compound, symmetry, case, functional, remark, result
amorphous indium zinc oxide with an atomic In:Zn ratio of 1:3, -, "O atom (neighbours Zn at 1.95 Å (which has 4 O), In at 2.06 Å (5 O), In at 2.11 Å (6 O), Zn at 2.25 Å (4 O); 2.61 Å from the defect) at an O vacancy with one H 2.1 Å away (charge -1; as H on metal; the missing O was bonded to 2 In and 2 Zn; the metals nearest to the vacant site are Zn at 1.7 Å, In at 2.0 Å, Zn at 2.3 Å, In at 2.6 Å and Zn at 2.6 Å)", LAK ΔSCF on r2SCAN geometries, "not checked against measurements; a learned potential made the glass; it may ionize in a larger cell; metals trap two of the electrons, and in HSE06 such forms are almost never as stable as charge +1; without the cell's charged background, about 0.2 eV higher per unit of positive charge", core-level O 1s binding-energy shift (relative to its element's mean in the defect-free film) -0.06 eV
VC, Fm-3m, F trapped at a vacancy of V, PBEsol on rescaled r2SCAN geometries, "not checked against measurements; run without spin, though r2SCAN would give the crystal moments; the lone vacancy reconstructs, with host C displaced off the lattice sites", log10 of the vacancies per host atom needed to trap half of the F (100 °C) -43.8; log10 of the vacancies per host atom needed to trap half of the F (400 °C) -24.0; log10 of the vacancies per host atom needed to trap half of the F (800 °C) -14.8
am-Ga2O3, -, "O atom (bonded to 3 Ga at 1.84 to 1.98 Å), defect-free, quenched sample 6", LAK on r2SCAN geometries, such values missed their lab check; a learned potential made the glass, quadrupole coupling C_Q of ¹⁷O 6.01 MHz
amorphous In-Ga oxide (In:Ga = 1:2), -, "O atom (neighbours In at 1.99 Å (which has 4 O), In at 2.02 Å (5 O), Ga at 2.05 Å (5 O); 2.85 Å from the defect) at an O vacancy (charge +2; the missing O was bonded to 1 In and 2 Ga; nearest metals Ga at 2.4 Å, In at 2.5 Å, Ga at 2.5 Å, In at 3.1 Å and Ga at 3.6 Å), 1 eV broadening, energy scale calibrated to ZnO's measured peak", r2SCAN with half a core hole, not checked against measurements; a learned potential made the glass; includes a lasting rearrangement of the glass, peak cross-section of the O K-edge absorption (1st of 4 peaks) 0.73 Mb; peak cross-section of the O K-edge absorption (2nd of 4 peaks) 0.67 Mb; peak cross-section of the O K-edge absorption (3rd of 4 peaks) 0.70 Mb; peak cross-section of the O K-edge absorption (4th of 4 peaks) 0.77 Mb
amorphous In-Ga-Zn oxide (In:Ga:Zn = 4:2:3), -, "In atom (with a share of the trapped electrons; neighbours O at 2.13, 2.23, 2.25 and 2.27 Å; nearest metal Zn at 2.78 Å; 1.54 Å from the defect) at an O vacancy with one H 2.2 Å away (charge -1; as H on metal; the missing O was bonded to 2 In and 2 Ga; the metals nearest to the vacant site are In at 1.5 Å, Zn at 1.7 Å, In at 2.3 Å, Ga at 2.8 Å and Ga at 3.7 Å)", r2SCAN meta-GGA, "not checked against measurements; a learned potential made the glass; metals trap two of the electrons, and in HSE06 such forms are almost never as stable as charge +1; without the cell's charged background, about 0.2 eV higher per unit of positive charge; with the core hole its sign may differ", initial-state In 1s binding-energy shift (relative to its element's mean in the defect-free film) 0.60 eV; initial-state In 1s binding-energy shift (relative to the same atom without the defect) 0.59 eV
1T-HfS2, -, "vanadium substituting for hafnium, in the growth that favours it most, with chemical potentials relative to the elements of -2.93 eV for V and -5.1 eV for Hf", r2SCAN+rVV10 with HSE06 band edges, not checked against measurements, formation energy with Fermi level at valence band top (charge +1) 0.42 eV; formation energy with Fermi level at valence band top (charge 0) 0.74 eV; formation energy with Fermi level at valence band top (charge -1) 1.38 eV; formation energy with Fermi level in mid gap 0.45 eV
initially unpassivated 4H-SiC(11-20) with 11.2 nm⁻² adsorbed Cl, -, 1.07 nm² cell, r2SCAN+rVV10, "a rebuilt layer, which a real surface needn't reach; this method missed its lab check on level shifts", shift of the vacuum level from the unmodified surface (against the potential deep in the slab) 0.04 eV
amorphous indium gallium oxide with an atomic In:Ga ratio of 1:1, -, "O atom (bonded to 3 Ga; 3.38 Å from the defect) at an O vacancy holding one H (charge +1; as H on metal; the missing O was bonded to 1 In and 2 Ga; nearest metals Ga at 1.9 Å, Ga at 1.9 Å, In at 2.4 Å, In at 3.4 Å and Ga at 3.5 Å)", r2SCAN meta-GGA, such values missed their lab check; a learned potential made the glass, quadrupole coupling C_Q of ¹⁷O 5.00 MHz; field-gradient asymmetry η 0.58
alpha-Al2O3, -, "manganese interstitial, charge +3, 2 unpaired electrons, no free-carrier scattering, 1e20 defects/cm³, averaged over directions", PBEsol (partly with r2SCAN force constants) + T-matrix and Boltzmann transport, the same calculation in r2SCAN missed its lab check on dopants that give free carriers; the defect's scattering is probably a little low; leaves out scattering by the defect's spin or reorientation, lattice thermal conductivity at 300 K (free paths limited by boundaries to 20 nm) 9.61 W/(m K); lattice thermal conductivity at 300 K (free paths limited by boundaries to 100 nm) 14.9 W/(m K); lattice thermal conductivity at 300 K (free paths limited by boundaries to 1000 nm) 22.0 W/(m K)
amorphous In-Ga-Zn oxide (In:Ga:Zn = 3:1:2), -, "O atom (neighbours Zn at 2.02 Å (which has 5 O), In at 2.11 Å (5 O), In at 2.19 Å (5 O), In at 2.21 Å (5 O); 2.55 Å from the defect) at an O vacancy holding two H (charge 0; as two H on metals; the missing O was bonded to 4 In; nearest metals In at 2.1 Å, In at 2.2 Å, In at 2.5 Å, In at 2.5 Å and Ga at 3.6 Å)", r2SCAN meta-GGA, such values missed their lab check; a learned potential made the glass, quadrupole coupling C_Q of ¹⁷O 2.94 MHz; field-gradient asymmetry η 0.77
single Ga atom on freestanding monolayer 1H-WS2 with an O_S substitutional defect in the upper face, -, where it lands from above, r2SCAN+rVV10, the spin state depends on the k-mesh, Hirshfeld moment of Ga 0.00 μB; net spin moment 1 μB
"Ir(111), with a quarter layer of O in fcc hollows (2×2)", -, "surface Ir atom (bonded to 9 Ir, and to Nb of the adsorbate; 1.3 Å below the adsorbate-free surface's top heavy atom) beside reacted NbCl5 (split into Cl4Nb (on Ir and O) and Cl (on Ir)), coverage 0.98 per nm²", r2SCAN on r2SCAN+rVV10 geometries, other products may be lower, "Bader charge of Ir (ground state) -0.26 e; Bader charge of Ir (with the core hole, counting its charge) -0.40 e"
amorphous In-Ga-Zn-O (In:Ga:Zn = 2:3:1), -, "O atom (bonded to 1 In and 2 Ga at 1.88 to 2.21 Å), defect-free, quenched sample 3", r2SCAN with semicore states, such values missed their lab check; a learned potential made the glass, quadrupole coupling C_Q of ¹⁷O 3.82 MHz
surface-fluorinated (-111)-oriented monoclinic HfO2 (fluorine areal density 18.3 nm⁻²), -, "surface F atom (bonded to 2 Hf; 0.3 Å below the adsorbate-free surface's top heavy atom; one of 2 alike) beside intact adsorbed Si(OEt)4, coverage 0.76 per nm²", r2SCAN+rVV10, "the surface is metastable, as it has a lower form; a bond of the surface opens", shortest bond length F-Hf 2.09 Å; longest bond length F-Hf 2.17 Å
ligand-exchange equilibrium [WO2(C3H2O4)(OH)(H2O)]⁻ + C3H4O4 ⇌ [WO2(C3H3O4)2(OH)]⁻ + H2O in water, -, "ligand, in any protonation state: malonate", ωB97M-V/SMD//B3LYP-D4 with 12 explicit outer waters, "not checked against measurements, and ωB97M-V/SMD's mean absolute error on binding constants is 2.5 log units", log10 of the equilibrium constant at 25 °C -3.1; standard Gibbs energy of reaction at 25 °C 17.5 kJ/mol
bixbyite In2O3, -, "nitrogen–vacancy defect pair (N_O–V_In), charge 0, C1 symmetry, local vibrational mode: the highest of 2, mainly a stretch of O-N", r2SCAN meta-GGA, "its lab check passed, but had no case like this", harmonic wavenumber 1453 cm-1; harmonic wavenumber (¹⁵N in place of ¹⁴N at the defect's N) 1426 cm-1; harmonic wavenumber (¹⁸O in place of ¹⁶O at an O 1.25 Å from the defect's N) 1416 cm-1
β-Si3N4, P6_3/m, "carbon–titanium defect pair (C_Si–Ti_Si), net spin 1 μB at charge +1 and 0 μB at charge 0, in a metastable form at charge 0", r2SCAN + one-dimensional multiphonon theory with HSE06 coupling, "from an extrapolated curve; such values missed their lab check badly, and real capture can be far faster", direct multiphonon capture cross-section at 300 K (hole capture at charge 0) 9.1e-15 cm²
clean Al(110) + 13.3 F/nm², -, "recoil ejection of F from the surface, kick along the outward normal to the F atom, which has 1 F-Al bond to the surface and is outermost, 0.90 nm² cell at 0 K, one trajectory after a recoil of 9.392 eV", r2SCAN molecular dynamics, -, rise of the F (at 59.7 fs) 3.55 Å
P-4m2 Si3Ge containing P_Si substitutional defects at 3.8×10²⁰ cm⁻³ (1.04% of all Si sites), -, "ordered alloy, periodic array of neutral dopants, site beside 4 Si, at the undoped r2SCAN lattice, site symmetry -42m, no spin-orbit coupling", HSE06 on r2SCAN geometries, "not checked against measurements; another form is close in energy, and other methods may prefer it", "dopant scattering potential for electrons (rms matrix element times cell volume, between states 0.57 Å⁻¹ apart and 0.21 eV from the band edge) 24 eV Å³"
reaction Ti(CH3)2Cp2* → Ti(cyclo[CCHCHCHCH])(CH3)2(Cp)* + H* on Si-terminated C54-TiSi2(111) precovered with 3.9 N(CH3)2 per nm², -, 1.82 nm² cell, harmonic transition-state theory on rev-vdW-DF2, "this method missed its lab check on clean surfaces' barriers; the surface itself rearranges; the layer rearranges into a higher form than its reference, and a lower one may exist; the search may have missed a lower arrangement of the layer; the barrier may be far too high, as the top wasn't joined to the reactant; no saddle, as the path falls straight to the products; may be too fast, as any rise to the separated fragments isn't counted", "log10 of the forward rate constant in s⁻¹ (200 °C) -11.7; log10 of the forward rate constant in s⁻¹ (300 °C) -7.6; log10 of the forward rate constant in s⁻¹ (400 °C) -4.6; log10 of the reaction probability per collision from the gas (300 °C, if the layer doesn't block it) -20.5"
the first intermediate in the aqueous cleavage of the Si-O bond of Si(CH3)2(OH)-OSiH3 (a cluster model of a low-k organosilicate) by HF with HCl, -, "3 further explicit waters, etchant at 1 mol/L, its parts already together, associative path; at this point: adduct", ωB97M-V/SMD//B3LYP-D4, -, Si-O Wiberg bond order (bond to the leaving group) 0.64; intrinsic atomic orbital charge on the central Si 1.71 e; intrinsic atomic orbital charge on the leaving O -0.96 e; Si-F Wiberg bond order (new bond) 0.51
decomposition of surface-bound BH3 to surface-bound BH2 and H on Mo(321) with 3.6 coadsorbed N(CH3)2 per nm², -, 1.11 nm² cell, harmonic transition-state theory on rev-vdW-DF2, this method missed its lab check on clean surfaces' barriers; any barrier to entering the layer is left out, "log10 of the reaction probability per collision from the gas (300 °C, if the layer doesn't block it) 0.0"
"cleavage of chlorine from surface-bound Al(C2H5)2Cl, with Al(C2H5)2 and Cl both staying adsorbed, on Ni2Al3(10-11) terminated by aluminum", -, -, optB88-vdW//rev-vdW-DF2, this method puts whole depositions too far uphill, reaction energy (each species adsorbed separately) -0.05 eV
Si(110) with a single hydrogen atom chemisorbed on each first-layer silicon atom, -, "etch step (*Si)(*SiH)2SiBr + HBr(g) → (*Si)(*SiH)SiBr2 + *SiH2 (HBr breaking the Si-Si chain bond), 1.25 nm² cell", r2SCAN+rVV10, -, "change in the cell's outward dipole (after the step, with any gaseous product gone, from the surface before the step) -0.08 e Å"